{"compound": "monoclinic NiAgCu₂", "space_group": "P2₁/m, #11", "method": "MACE-MPA-0 (machine-learned potential)", "incompressibility [GPa]": 127}
{"compound": "rhombohedral lithium gallium sulfide", "space_group": "R3m, #160", "method": "PBE+D3(BJ)", "incompressibility [GPa]": 48}
{"compound": "rhombohedral NaSc₃HgSb₃As", "space_group": "R3m, #160", "method": "DFT (PBE)", "incompressibility [GPa]": 38}
{"compound": "orthorhombic K₂AuAs", "space_group": "Cmcm, #63", "method": "DFT (PBEsol)", "incompressibility [GPa]": 23}
{"compound": "cubic LaCe₇", "space_group": "Fm-3m, #225", "method": "DFT (PBEsol)", "incompressibility [GPa]": 46}
{"compound": "orthorhombic CdZn₃S₂Te₂", "space_group": "Cmm2, #35", "method": "PET-OMAD-S (machine-learned potential)", "incompressibility [GPa]": 57}
{"compound": "Sr3In", "space_group": "Fm-3m", "method": "DFT (PBE)", "incompressibility [GPa]": 17}
{"compound": "tetragonal ordered Cd₀.₈Hg₀.₂S", "space_group": "I-4m2, #119", "method": "DFT (PBE)", "incompressibility [GPa]": 53}
{"compound": "rhombohedral Zr₃Te₂S", "space_group": "R32, #155", "method": "DFT-LDA", "remark": "doubtful: differences from other cells or methods may come from unequal k-meshes, smearings or other settings", "incompressibility [GPa]": 121}
{"compound": "cubic gallium trihydride", "space_group": "Fd-3m, #227", "method": "revPBE+D3(BJ)", "incompressibility [GPa]": 31}
{"compound": "monoclinic YInGa₄Al₂N₈", "space_group": "Cm, #8", "method": "MACE-MPA-0+D3(BJ) (machine-learned potential)", "incompressibility [GPa]": 160}
{"compound": "cubic ordered Si₀.₁₂₅Ge₀.₈₇₅", "space_group": "P-43m, #215", "method": "GFN1-xTB (tight binding)", "incompressibility [GPa]": 69}
{"compound": "monoclinic Tl₂ZnICl₃", "space_group": "P2₁, #4", "method": "PET-OMAD-S (machine-learned potential)", "incompressibility [GPa]": 12}
{"compound": "tetragonal Ni₄ZnCdO₈", "space_group": "I-4, #82", "method": "PET-OMat-S (machine-learned potential)", "incompressibility [GPa]": 134}
{"compound": "tetragonal Ca₄PSbO", "space_group": "I4mm, #107", "method": "MACE-MPA-0 (machine-learned potential)", "incompressibility [GPa]": 47}
{"compound": "Mg2ZnCd5O8", "space_group": "Cm", "method": "MACE-MPA-0 (machine-learned potential)", "incompressibility [GPa]": 99}
{"compound": "tetragonal scandium tantalate", "space_group": "I-4m2, #119", "method": "MACE-MPA-0 (machine-learned potential)", "incompressibility [GPa]": 165}
{"compound": "orthorhombic AlGa₂P₂As", "space_group": "Imm2, #44", "method": "DFT (PBEsol)", "incompressibility [GPa]": 80}
{"compound": "orthorhombic ordered W₀.₅Mo₀.₅Si₂", "space_group": "Imma, #74", "method": "DFT (PBEsol)", "incompressibility [GPa]": 226}
{"compound": "tetragonal MoSiC₂", "space_group": "P-4m2, #115", "method": "DFT (PBEsol)", "incompressibility [GPa]": 217}
{"compound": "ScIn2AlN4", "space_group": "Cm", "method": "DFT (PBEsol)", "incompressibility [GPa]": 150}
{"compound": "orthorhombic MgCdZn₂Ge₂O₈", "space_group": "Imm2, #44", "method": "MACE-MPA-0 (machine-learned potential)", "incompressibility [GPa]": 142}
{"compound": "rhombohedral Ga₇As₄Sb₃", "space_group": "R3, #146", "method": "PET-OMAD-S (machine-learned potential)", "incompressibility [GPa]": 55}
{"compound": "cubic Nb₆PtAu", "space_group": "Pm-3, #200", "method": "DFT (PBEsol)", "incompressibility [GPa]": 216}
{"compound": "triclinic Li₆Sb₂Se₅S", "space_group": "P1, #1", "method": "PET-OMat-S (machine-learned potential)", "incompressibility [GPa]": 22}
{"compound": "cubic aluminum nitride", "space_group": "F-43m, #216", "method": "r2SCAN meta-GGA", "incompressibility [GPa]": 212, "experiment": "AlN (wurtzite, P63mc): bulk modulus = 210 GPa (300 K, adiabatic, derived from single-crystal stiffnesses)"}
{"compound": "Sc2GeSiO7", "space_group": "Cm", "method": "DFT (PBEsol)", "incompressibility [GPa]": 148}
{"compound": "tetragonal LaYB₄C₄", "space_group": "P4/m, #83", "method": "DFT (PBEsol)", "incompressibility [GPa]": 178}
{"compound": "wurtzite aluminium phosphide", "space_group": "P6₃mc, #186", "method": "PET-OMat-S (machine-learned potential)", "incompressibility [GPa]": 83, "experiment": "AlP (F-43m): bulk modulus = 95 GPa"}
{"compound": "Hg2Al3InSe8", "space_group": "C2", "method": "PET-OMAD-S (machine-learned potential)", "incompressibility [GPa]": 33}
{"compound": "Cu2GaBSe4", "space_group": "I-4", "method": "DFT-LDA", "incompressibility [GPa]": 92}
{"compound": "orthorhombic TiTaGe₂Si₂", "space_group": "F222, #22", "method": "DFT (PBEsol)", "incompressibility [GPa]": 162}